Computed values

## La2CoPdGe4Si2 (P4mm), 1 + 1 superlattice
WC results
remark: doubtful: it includes the strain energy of another functional's geometry
enthalpy of formation: -0.71 eV atom⁻¹